Calculated properties

With r2SCAN ΔSCF on HSE06 geometries, we obtain for an Al atom (bonded to 5 O at 1.71 to 2.08 Å; 3.2 Å from the defect's centre; 0.8 Å into the amorphous Al2O3 from the interface) at an O vacancy (charge +2; 0.1 Å into the amorphous Al2O3 from the interface) in a stack of amorphous HfO2 on amorphous Al2O3 (remark: atoms' shifts narrowly missed their lab check; one small model of the interface; includes a wider rearrangement of the stack; atoms move off their sites; a lower structure may be missing; the frozen core made Al's shifts 12% off in test molecules) an Al 2p chemical shift relative to the same atom in the absence of the defect of 0.29 eV.
Calculations on N on O's site near the interface of amorphous SiO2 on amorphous InGaZnO4 (0.3 Å into the amorphous SiO2 from interface 1, at a site bonded to 1 In + 1 Si + 1 Zn) with HSE06 hybrid DFT (remark: one site in one model; a metastable level; includes a wider rearrangement of the stack; this method missed its lab check) yield a (+1/0) charge transition level above the VBM of amorphous InGaZnO4 of 2.10 eV, a CTL (+1/0) depth below the a-InGaZnO4 CBM of 0.52 eV, a (+1/0) charge transition level above the VBM of amorphous SiO2 of 2.50 eV and a CTL (+1/0) depth below the a-SiO2 CBM of 4.97 eV.
With r2SCAN+rVV10//rev-vdW-DF2, we obtain for the formation of COOH* and H* from HCOOH* on the Rh(111) slab with Cp preadsorbed at a surface density of 1.9 nm⁻² (1.57 nm² cell) (remark: the same calculation in rev-vdW-DF2 missed its lab check on clean surfaces' barriers; the slab's lower magnetic state isn't used; the clean surface's cell may differ in width; the clean surface's value is doubtful) a coverage-induced shift of the transition-state energy from its clean-surface value, both relative to the gas phase of 0.03 eV.
With r2SCAN ΔSCF on r2SCAN+rVV10 geometries, we obtain for an O atom (bonded to C and Al; accepting an H bond from O; one of 2 alike) of intact adsorbed Al(OEt)3 on SiO2(101) (α-cristobalite, single SiOH: 4.9 nm⁻²) (coverage 0.61 per nm²) (remark: its lab check passed, but had no case like this) a binding energy Eb of the oxygen 1s level with respect to the vacuum level of the surface without adsorbates (calibrated to one measured line) of 536.78 eV, an EB(O 1s) − EB(substrate O 1s) of -1.19 eV, an initial-state O 1s chemical shift referenced to the substrate signal of -1.07 eV and a screening component of the substrate-referenced oxygen 1s binding-energy shift of -0.12 eV.
With r2SCAN meta-GGA, we obtain for polar o-Hf0.5Zr0.5O2 with 3.12% of the cations replaced by Ba and 1.56% of the O sites left vacant as compensation ((111) film at 0% biaxial strain, one quasi-random Zr16Hf15BaO63 cell, uniform polarization reversal with oxygen crossing the cation planes, through Pbcm) (remark: not checked against measurements) a polarization reversal barrier of 154.3 meV per formula unit, a reaction energy of polarization switching, E_final − E_initial, without dopant rearrangement of 0.8 meV per formula unit and a spontaneous polarization Ps (half the switched charge along c) of 65.5 μC cm⁻².
Calculations on interstitial tin diffusion in TiC (Fm-3m) with PBEsol on r2SCAN geometries (remark: not checked against measurements) yield a 3D migration barrier of 5.14 eV, a solution energy at the highest saddle point, relative to bulk Sn of 14.19 eV, a relative energy of the true interstitial configuration, referenced to the most stable configuration with the atom on a host site of 3.82 eV and a migration barrier for purely interstitial diffusion, without occupying a host lattice site of 1.33 eV.
Calculations on Mo((CH3)3CN)2Cl2 adsorbed on Mo(110) precovered with 3.4 C2H5 per nm² (1.75 nm² cell) with RPBE//rev-vdW-DF2 (remark: the same calculation in rev-vdW-DF2 missed its lab check on clean surfaces; it may split as it lands; an adsorbed state may be short-lived) yield a shift in adsorption energy vs. the clean surface (positive if weaker) of 2.24 eV.
With r2SCAN meta-GGA, we obtain for S bound to the Au vacancy in Al2Au (Fm-3m) (S next to 8 Al) a S Bader charge of -1.83 e and a Bader atomic volume of sulfur of 29.0 Å^3.
With r2SCAN meta-GGA, we obtain for an O atom (bonded to 2 Ga and 1 Zn; 2.93 Å from the defect) at interstitial H (charge -1; as H on metal; nearest metals Ga at 1.6 Å, Zn at 1.7 Å, Zn at 2.7 Å, Ga at 2.7 Å and Ga at 3.2 Å) in amorphous Ga-Zn oxide (Ga:Zn = 1:1) (remark: such values missed their lab check; a learned potential made the glass; usually not the lowest form at this charge; includes a lasting rearrangement of the glass) an electric quadrupole coupling constant C_Q of the O-17 nucleus of 4.68 MHz and an EFG asymmetry parameter η of 0.65.
With LAK on r2SCAN+rVV10 geometries, we obtain for Si-substituted γ-InSe (R3m, 2% Si on the In site, 3.4×10²⁰ cm⁻³) (bulk layered crystal, periodic array of neutral dopants, site beside 3 Se and 1 In (in its layer's lower half, along z), at the undoped r2SCAN+rVV10 lattice, site symmetry 3m, no spin-orbit coupling) (remark: the same calculation in HSE06 missed its lab check; another form is close in energy, and other methods may prefer it) a calculated ΔEg (undoped host, same electron density, jellium background) of 0.000 eV.
With rev-vdW-DF2, we obtain for hfac adsorbed on Al/Cu-terminated η2-CuAl(001) (axes b < c < a) (hfac: hexafluoroacetylacetonate) (remark: this method missed its lab check; some starts fell apart, so it may be short-lived) a reaction energy of formation from gaseous H2O, CH4, HF and H2 of 6.69 eV.
Calculations on a substitutional cobalt impurity at the zirconium site (Co_Zr) in baddeleyite (ZrO2) (charge -1, spin 2, about C1 symmetry, nucleus: Co with 5 O at 1.89 to 2.30 Å, part of the defect and with the most spin) with HSE06 hybrid DFT (remark: transition-metal guests' couplings missed their lab check; the orbital term is left out, and may be large) yield an isotropic hyperfine coupling constant of ⁵⁹Co of -165 MHz and a ⁵⁹Co dipolar hyperfine term A_dip (A∥ = A_iso + 2A_dip) of 46.0 MHz.
Calculations on the magnesium interstitial (Mg_i) in zircon-type ZrSiO4 with r2SCAN with HSE06 band edges (remark: the carriers may be the host's own; a lower state may be missing; a further charge may be stable) yield a most positive thermodynamically stable charge state of 2 e and a lower end of the stable charge-state range of 0.00 e.
With r2SCAN meta-GGA, we obtain for the silicon–hydrogen complex (Si_In–H_i) in zinc-blende InP (F-43m) (charge 0, atom: P with 1 Si at 2.30 Å and 3 In at 2.59 Å, 2.3 Å from the defect) a P Bader charge q (ground state) of -1.00 e and a defect-induced change in the Bader charge on phosphorus of -0.18 e.
Calculations on a gain peak (mostly the symmetric C-H stretch of CH2 bonded to C and Zn) in the infrared difference spectrum (after less before, reacting groups only, field normal to the surface, 20 cm-1 line width) of the step ZnEt2 → ZnEt* + Et* on adsorbate-free Ru(0001) (1.0 nm² cell) with r2SCAN+rVV10 (remark: such values missed their lab check in r2SCAN+rVV10; the product may have lower forms) yield a harmonic normal-mode frequency of 3009 cm^-1.
Calculations on the aqueous conversion of [Fe(C2H7NO)(OH)(H2O)2]⁺ (distorted trigonal bipyramidal, quintet, ligand bound by 1 alcohol OH and 1 amine N, protonated at coordinated alcohol O) to [Fe(C2H7NO)(OH)(H2O)4]⁺ (octahedral, quintet, ligand bound by 1 amine N, protonated at alcohol O) (balanced by liquid water; ligand, in any protonation state: ethanolamine) with r2SCAN-D4/SMD//B3LYP-D4 with no outer waters (remark: not checked against measurements) yield a ΔG° at 25 °C of 1.3 kJ/mol.
Calculations on Mn_6/MgO(100) (clean surface) (lowest form found, unreacted with the surface) with DFT (PBEsol) (remark: the same calculation in r2SCAN+rVV10 missed its lab check; a cluster changed between flat and heaped in this method) yield a cluster binding energy per atom vs. separated adatoms on the surface (positive = bound) of 1.33 eV, an E_(N−1) + E1 − EN (adsorbed clusters and isolated adatom) of 1.84 eV, a mean adsorption energy per atom relative to free atoms (positive = exothermic) of 2.38 eV, a splitting energy into 4-atom + 2-atom adsorbed clusters of 2.96 eV and a splitting energy into 3-atom + 3-atom adsorbed clusters of 3.53 eV.
Calculations on the gold–boron complex (Au_Si–B_Si) in diamond cubic Si (Fd-3m) (net spin 1 μB at charge +1 and 2 μB at charge 0) with r2SCAN meta-GGA (remark: the spin is unsure; such values missed their lab check) yield a ΔE_rel at q = +1, initial geometry q = 0 of 0.03 eV, a Huang–Rhys S of the final charge state +1 after a vertical transition at the geometry of charge state 0 of 1.7, an effective vibrational energy ħΩ of the charge +1 state along the +1/0 configuration coordinate of 20 meV, a ΔE_rel at q = 0, initial geometry q = +1 of 0.03 eV, a Huang–Rhys S of the final charge state 0 after a vertical transition at the geometry of charge state +1 of 1.6 and an effective vibrational energy ħΩ of the charge 0 state along the +1/0 configuration coordinate of 20 meV.
With r2SCAN+rVV10, we obtain for an O atom (bonded to H and C, and to Hf of the surface; donating 2 H bonds to O) of intact adsorbed 2,2,6,6-tetramethyl-3,5-heptanedione (enol) on hydroxylated m-HfO2(-111) slab with 2.3 singly coordinated and 2.3 bridge-bonded OH groups per nm² of surface (coverage 0.57 per nm²) (remark: at best metastable, as a reacted form is lower) an O–H bond length of 1.00 Å, an O–C bond length of 1.33 Å, an adsorbate–substrate bond distance d(O–Hf) of 2.63 Å, a shortest H···O distance as hydrogen-bond donor of 1.73 Å and a height h above the top non-H atom of the adsorbate-free slab of 0.7 Å.
Calculations on the reaction Si-H + CH3OH → Si-OCH3 + H2 of one molecule with one Si-H bond in hydrogenated amorphous silicon, with 10% H (modelled as H12Si108) (at one 1.5 Å bond picked for a low transition state, with the attacked Si bonded to H at 1.50, Si at 2.35, Si at 2.45 and Si at 2.49 Å, and the leaving H to 1 Si) with PBE0-D3(BJ) on r2SCAN+rVV10 geometries (remark: not checked against measurements; a learned potential made the glass; some cells of the glass have a lower form; counted from a lower form of the glass) yield an insertion energy of the intact molecule from the gas phase to a site beside the bond in the empty glass of -0.49 eV.
With r2SCAN ΔSCF on r2SCAN+rVV10 geometries, we obtain for a C atom (in C5H7O2; bonded to 2 O and 2 C) of reacted acetylacetone (enol) (split into C5H7O2 (on C) and H (on C)) on bare (100) face of diamond, reconstructed 2×1 with symmetric dimers (coverage 0.99 per nm²) (remark: other products may be lower) a binding energy Eb of the carbon 1s level with respect to the vacuum level of the surface without adsorbates (calibrated to one measured line) of 293.16 eV, an EB(C 1s) − EB(substrate C 1s) of 2.20 eV, an initial-state C 1s chemical shift referenced to the substrate signal of 1.48 eV and a screening component of the substrate-referenced carbon 1s binding-energy shift of 0.72 eV.
Calculations on B occupying an interstitial site under the Ni-terminated (100) surface of delta-Ni2Si (axes b < a < c, 1.9 B atoms/nm², most stable site up to 2.15 Å deep) with rev-vdW-DF2 yield a smallest of the three boron vibration frequencies in the rigid-lattice approximation of 324 cm^-1, a ν_mid(B) (middle of 3 modes, fixed host) of 410 cm^-1 and a wavenumber ν̃ of the highest of three localised boron vibrations in a static lattice of 506 cm^-1.
With rev-vdW-DF2, we obtain for the reaction SiH2Cl2* → SiHCl2* + H* on Si-terminated PtSi(011) (axes b < a < c) precovered with 3.8 CH3 per nm² (1.58 nm² cell) a silicon-hydrogen distance in the activated complex (bond being broken) of 1.57 Å, an abs(ν_imag) at the TS, rigid slab of 141 cm^-1, a net Bader charge of the adsorbate at the transition state of -0.25 e and a zero-point vibrational energy correction to the forward reaction barrier of -0.06 eV.
Calculations on Si-terminated tetragonal MoSi2(112) with 2.4 (CH3)3CN per nm² preadsorbed plus adsorbed atomic Cl (1.65 nm² cell) with optB88-vdW//rev-vdW-DF2 (remark: the same calculation in rev-vdW-DF2 missed its lab check on clean surfaces; the clean surface's cell may differ in width) yield a shift in adsorption energy vs. the clean surface (positive if weaker) of 0.00 eV.
Calculations on an In atom (bonded to 5 O; 2.83 Å from the defect) at interstitial H (charge -1; as a hydroxyl; nearest metals In at 2.6 Å, In at 2.7 Å, In at 2.8 Å, Zn at 3.2 Å and In at 3.2 Å) in amorphous 4:1:1 indium-gallium-zinc oxide with HSE06 on r2SCAN geometries (remark: such values missed their lab check, which had only other elements; a learned potential made the glass; it may ionize in a larger cell; metals trap two of the electrons, and in HSE06 such forms are almost never as stable as charge +1) yield an indium-115 quadrupolar coupling C_Q of 103 MHz.
With r2SCAN with half a core hole, we obtain for an O atom (neighbours Zn at 1.86 Å (which has 3 O), Zn at 1.95 Å (4 O), Zn at 1.96 Å (4 O), Zn at 2.08 Å (4 O)) in amorphous ternary oxide containing gallium and zinc in a mole ratio of 1 to 2 (defect-free, quenched sample 6, 1 eV broadening, energy scale calibrated to ZnO's measured peak) (remark: not checked against measurements; a learned potential made the glass) a maximum cross-section σ_max of the 1st of 3 O K-edge absorption peaks of 1.26 Mb, a X-ray absorption cross-section σ at the 2nd of 3 O K-edge peaks of 0.97 Mb and an absolute height of the 3rd of 3 oxygen K-edge absorption peaks of 0.55 Mb.
With HISS, we obtain for a substitutional cobalt impurity at the germanium site (Co_Ge) in argutite (GeO2) (net spin 1 μB at charge 0 and 0 μB at charge -1) (remark: such values missed their lab check) a ΔE_rel at q = 0, initial geometry q = -1 of 0.76 eV, a Huang–Rhys S of the final charge state 0 after a vertical transition at the geometry of charge state -1 of 10, an effective vibrational energy ħΩ of the charge 0 state along the 0/-1 configuration coordinate of 67 meV, a ΔE_rel at q = -1, initial geometry q = 0 of 0.79 eV, a Huang–Rhys S of the final charge state -1 after a vertical transition at the geometry of charge state 0 of 10 and an effective vibrational energy ħΩ of the charge -1 state along the 0/-1 configuration coordinate of 70 meV.
Calculations on Hf on Si's site next to O on N's site in β-Si3N4 (P63/m) (charge +1, on the N site with 3 Si at 1.73 Å, atom: Hf with 4 N at 1.97 to 2.76 Å and 1 O at 2.04 Å, part of the defect) with PBEsol ΔSCF on r2SCAN geometries (remark: such values missed their lab check, which had only other elements; the frozen core may make Hf's shifts 10 to 20% too large) yield a Hf 4f core-level binding energy shift relative to substitutional Hf on the Si site in charge state 0 of 1.12 eV.
With r2SCAN with HSE06 band edges, we obtain for the silver interstitial (Ag_i) in zinc-blende CdS (F-43m) (with the pure elements as reservoirs) (remark: a lower state may be missing; not checked against measurements) a defect formation energy with EF halfway between the VBM and CBM of 0.70 eV and a stable charge state q at midgap EF of 1 e.
Calculations on Zr migration by the vacancy mechanism in Ta (Im-3m) (path: the lowest for long-range travel, on Ta's site, paired with a vacancy of Ta) with r2SCAN meta-GGA yield a migration barrier Em of 0.88 eV.
Calculations on an ordered monolayer of the sulfonic acid C10H5F17O3S (R-SO3H → RSO3* + ½ H2, R = 1H,1H,2H,2H-perfluorodecyl) on bare Co(0001) substrate (3.81 molecules per nm², 2 per cell) with BEEF-vdW on rev-vdW-DF2 geometries (remark: this kind of calculation missed its lab check; such changes were mostly too negative) yield a work-function modification Δϕ due to the coating of -0.29 eV.
Calculations on a Ga atom (bonded to 4 O; 3.10 Å from the defect) at an O vacancy holding one H (charge +1; as H on metal; the missing O was bonded to 3 Ga; nearest metals Ga at 1.8 Å, Ga at 2.2 Å, Ga at 2.3 Å, Ga at 3.1 Å and Ga at 3.6 Å) in amorphous Ga2O3 with HSE06 on r2SCAN geometries (remark: such values missed their lab check; a learned potential made the glass) yield a C_Q(⁷¹Ga) of -12.8 MHz.